{"formula": "GeSi2N4", "sg": "No. 6", "case": "point defect V_N^× (site 4 of 8), vs. pure elements, 28 atoms/cell", "xc": "LDA", "defect formation energy [eV]": 5.84}
{"formula": "CaAlAs", "sg": "P3m1", "case": "neutral Al vacancy, 27-atom cell, from the pure elements", "xc": "PBEsol", "defect formation energy [eV]": 0.30}
{"formula": "3C-SiC", "sg": "No. 216", "case": "point defect V_Si^×, 32-atom cell, C-rich growth conditions", "xc": "MACE-MPA-0 (machine-learned potential)", "defect formation energy [eV]": 5.58}
{"formula": "ScInO3 (scandium indium oxide)", "sg": "No. 155", "case": "point defect V_Sc^×, vs. pure elements, 40 atoms/cell", "xc": "PBE", "defect formation energy [eV]": 13.20}
{"formula": "WMoSe4 (tungsten molybdenum selenide)", "sg": "No. 187", "case": "point defect V_Se^× (next to 3 Mo), vs. pure elements, 24 atoms/cell", "xc": "PBE+D3(BJ)", "defect formation energy [eV]": 3.17}
{"formula": "MoWGeSi3", "sg": "No. 99", "case": "point defect V_Si^× (next to 1 Ge, 1 Mo, 4 Si and 4 W), vs. pure elements, 24 atoms/cell", "xc": "MACE-MPA-0 (machine-learned potential)", "defect formation energy [eV]": 2.40}
{"formula": "NiAsP", "sg": "Pca21", "case": "neutral Ni vacancy, 24-atom cell, from the pure elements", "xc": "PBE", "remark": "doubtful: it includes the strain energy of another functional's geometry", "defect formation energy [eV]": 3.23}
{"formula": "WNbS2Se2", "sg": "No. 156", "case": "point defect V_W^×, vs. pure elements, 24 atoms/cell", "xc": "optB88-vdW", "remark": "doubtful: it includes the strain energy of another functional's geometry", "defect formation energy [eV]": 4.81}
{"formula": "Mg2HgZnO4 (magnesium mercury zinc oxide)", "sg": "No. 38", "case": "point defect Zn_Hg^×, vs. pure elements, 32 atoms/cell", "xc": "optB88-vdW", "remark": "doubtful: it includes the strain energy of another functional's geometry", "defect formation energy [eV]": -3.06}
{"formula": "WTaS2Se2", "sg": "No. 187", "case": "point defect V_W^×, vs. pure elements, 24 atoms/cell", "xc": "LDA", "remark": "doubtful: it includes the strain energy of another functional's geometry", "defect formation energy [eV]": 6.21}
{"formula": "VTaSe4 (vanadium tantalum selenide)", "sg": "No. 187", "case": "neutral vanadium-on-Ta antisite defect, (0001) biaxial strain ε = -0.8%, 24-atom cell, relative to the pure elements", "xc": "LDA", "remark": "doubtful: it includes the strain energy of another functional's geometry", "defect formation energy [eV]": 0.39}
{"formula": "LiCuZr4S8 (lithium copper zirconium sulfide)", "sg": "No. 119", "case": "point defect Cu_S^× (next to 1 Li and 3 Zr), vs. pure elements, 28 atoms/cell", "xc": "r2SCAN", "remark": "doubtful: it includes the strain energy of another functional's geometry", "defect formation energy [eV]": 4.61}